First-principles data

compound, symmetry, theory, remark, net spin moment [μB/atom]
LiNi4O5, I4/m, r²SCAN, -, 0.00
Ag1 As2 Ga2 In1 S2, Pmc2₁, HSE, -, 0.00
K1 O12 Sr3 Ta2 Ti2, R-3m, r²SCAN, -, 0.00
ZnIn22SnO32, P-42m, GGA-PBEsol, -, 0.00
Pb1 Pt1 S3, Pnma, r2SCAN+rVV10, -, 0.00
K2C8(BH4), R3m, GGA-PBEsol, -, 0.00
N21 Nb15 Si4, P-6m2, r²SCAN, the magnetic order is undecided, 0.02
Cs1 Ge1 H3, P2₁/m, r2SCAN+rVV10, -, 0.00
Au4 Be3, Im-3m, GGA-PBEsol, -, 0.00
Tl3In3Se2S4, C2/m, r²SCAN, -, 0.00
Mo1 O2 Sc1, C2/c, r2SCAN+U, -, 0.00
wurtzite-kesterite Ag₂ZnSnS₄, -, r2SCAN+rVV10, -, 0.00
Sb3 Sc2 Te1, P4mm, r²SCAN, -, 0.00
Na3 Nb2 O6 Ta1, P-6m2, r²SCAN, -, 0.00
Aurivillius-phase SrBi2Ta2O9, Cmc21, HSE, -, 0.00
F2 H4 Mg1 Sr2, I4/mmm, r²SCAN, -, 0.00